SevenNet-l3i5+D3(BJ) (machine-learned potential) gives BiSbOS2 in P4/nmm a volume of 20.5 Å³ per atom.